Formula & Symmetry & System & Theory & Remark & Surface energy per unit area [J/m²] & measured \\
\hline
Ti2NbAl3(10-10) surface & P-3m1 & film 11.7 angstroms in thickness & PBEsol & - & 2.07 & - \\
MgO(110) surface & - & film 10.4 angstroms in thickness & r²SCAN & - & 2.49 & MgO (Fm-3m): mean surface energy 1.04 J/m² (powder, heat of solution) \\
θ-Al2Cu(101) surface & I4/mcm & film 5.7 angstroms in thickness & PBE & - & 1.10 & - \\
LaSO(110) surface & Cmce & film 13.4 angstroms in thickness & r²SCAN+D3(BJ) & - & 1.16 & - \\
TiSi & Cmmm & (010) surface, 4.1 Å film & WC & doubtful: it includes the strain energy of another functional's geometry & 1.23 & - \\
ordered ZnS0.5Se0.5(11-20) surface & R3m & film 7.8 angstroms in thickness & PBEsol & - & 0.43 & - \\
KSbO3(11-20) surface & R-3 & film 8.1 angstroms in thickness & PET-MAD-S 1.6 (machine-learned potential) & - & 0.80 & - \\
L12 AuCu3(111) surface & Pm-3m & film 4.3 angstroms in thickness & MS2 & doubtful: it includes the strain energy of another functional's geometry & 1.43 & - \\
rock-salt ZnO & Fm-3m & (110) surface, 4.5 Å film & rigid-ion Morse (force field) & - & 1.98 & - \\
trigonal Te(0001) surface & P3121 & film 15.9 angstroms in thickness & PBE & - & 0.36 & - \\
Cs2SnCl6 & Fm-3m & (111) surface, 17.3 Å film & PBE & doubtful: it includes the strain energy of another functional's geometry & 0.00 & - \\
zinc-blende ZnS(110) surface & F-43m & film 5.7 angstroms in thickness & Stillinger-Weber (force field) & - & 1.19 & - \\
RuAl2(100) surface & I4/mmm & film 4.7 angstroms in thickness & MACE-MPA-0+D3(BJ) (machine-learned potential) & - & 2.91 & - \\
InGaSb2 & Cm & (010) surface, 8.6 Å film & PBE+D4 & doubtful: it includes the strain energy of another functional's geometry & 0.65 & - \\
AgAl(100) surface & P2/m & film 3.7 angstroms in thickness & PBE+D3 & doubtful: it includes the strain energy of another functional's geometry & 1.32 & - \\
Na3Ag2Cl5 & C2/m & (100) surface, 11.5 Å film & SevenNet-l3i5+D3(BJ) (machine-learned potential) & - & 0.59 & - \\
VWN2(100) surface & Imm2 & film 7.0 angstroms in thickness & BLYP & doubtful: it includes the strain energy of another functional's geometry & 2.01 & - \\
CoNi2Si6(100) surface & Immm & film 7.6 angstroms in thickness & r²SCAN & doubtful: it includes the strain energy of another functional's geometry & 1.62 & - \\
Sc2S3(010) surface & C2/m & film 16.4 angstroms in thickness & r²SCAN+rVV10 & doubtful: it includes the strain energy of another functional's geometry & 0.75 & - \\
beta-Si3N4 & P63/m & (0001) surface, 4.4 Å film & PBE & - & 2.83 & Si3N4 (phase not stated): mean surface energy 1.8 J/m² (clean powder) \\
LuGaO3(11-20) surface & R3c & film 5.4 angstroms in thickness & r²SCAN+D3(BJ) & doubtful: it includes the strain energy of another functional's geometry & 1.49 & - \\
Ba2CaB2O6(100) surface & C2/m & film 12.6 angstroms in thickness & PBEsol & - & 0.87 & - \\
monoclinic ZrO2(001) surface & P21/c & film 10.4 angstroms in thickness & SevenNet-0 (machine-learned potential) & - & 1.22 & ZrO2 (monoclinic, P21/c): mean surface energy 1.9 J/m² (surface enthalpy, derived from experimental data) \\
Si4C3Ge(010) surface & Cm & film 8.1 angstroms in thickness & PET-OMAD-S (machine-learned potential) & - & 1.25 & - \\